DFT results

We ran BLYP on an IrPtSn4(1 0 1) slab (P4/mmm) (7.4 Å film) and found that its workfunction is 3.70 eV. We ran DFT (PBEsol) on a (101) film of TaAu (about 8 Å thick ({221} on the underlying cubic axes), with Pd for the outermost Au) and found that its workfunction is 4.41 eV. When a Pd5Ag4Zn(1 1 0) slab (P4/mmm) (8.0 Å film) is calculated with r2SCAN+D3(BJ)-ATM, the workfunction is 4.67 eV. We ran DFT (PBEsol) on the (001) surface of Pt2Pd5 (C2/m) (6.1 Å film) and found that its workfunction is 4.88 eV. We ran DFT-LDA on a Ba2Cd(1 1 0) slab (I4/mmm) (8.9 Å film) and found that its workfunction is 2.74 eV. When a Sc2AgGa2(1 0 0) slab (P4/mbm) (10.1 Å film) is calculated with vdW-DF3-opt2, the workfunction is 3.86 eV. When an Au5Cu4(0 0 1) slab (I4/mmm) (3.6 Å film) is calculated with DFT (PBEsol), the workfunction is 4.95 eV. We ran HISS on the (111) surface of Ni6In2C (Fm-3m) (13.0 Å film) and found that its workfunction is 4.92 eV. We ran r2SCAN meta-GGA on a Ta5Pd(0 1 0) slab (Cmmm) (13.5 Å film) and found that its workfunction is 4.66 eV. When a sheet of WReSe4 (Pmmn) (1 layer) is calculated with r2SCAN meta-GGA, the workfunction is 4.38 eV. We ran HISS on a (001) film of Co2PtNi2 (about 8 Å thick ({110} on the underlying tetragonal axes), with Pd for the outermost Co) (remark: doubtful) and found that its workfunction is 4.20 eV. We ran r2SCAN meta-GGA on a MoIr(1 1 0) slab (P4/mmm) (3.9 Å film) and found that its workfunction is 4.55 eV.